Computed values

With HISS, we obtain for InLuSe2 (space group R3m) (+1% isotropic strain within the (0001) plane) a calculated lowest direct band-gap energy E_dir of 2.351 eV, an E_strain of 1.419 meV/atom and a ⟨σ_∥⟩ (tension positive) of 0.810 GPa.

Calculations on AlZnScO4 (space group Imma) with DFT-HSE06 yield a calculated lowest direct band-gap energy E_dir of 5.176 eV.

With DFT (LDA), we obtain for AgMgCsSe2 (space group Cmme) (in the unit cell of CsMgAgS2) a calculated lowest direct band-gap energy E_dir of 2.081 eV.

Calculations on ordered BeCd0.5Zn0.5Se2 (space group P3m1) with DFT-r2SCAN yield a calculated lowest direct band-gap energy E_dir of 1.829 eV.